Computed values

According to DFT (LDA), C substituting for N (site 4 of 8) in Y3Sc5N8 in Cm (1 in 16) (remark: doubtful: it includes the strain energy of another functional's geometry) has a substitution energy of 4.98 eV.
According to hybrid DFT (HSE06), Ru substituting for Fe in LiFeAl2O6 in C2/m (1 in 5) (remark: not the ground state; doubtful: two programs disagree under PBEsol) has a substitution energy of 0.28 eV.
According to optB86b-vdW, Nb substituting for Cu in CuCNS in P63mc (1 in 8) (remark: doubtful: it includes the strain energy of another functional's geometry) has a substitution energy of 2.58 eV.
At the hybrid DFT (HSE06) level, barium at the lanthanum position (Ba_{La}) (6-fold site) in trigonal Al4La3Si6 in P-3m1 (1 of 12 replaced) shows a substitution energy of 1.00 eV.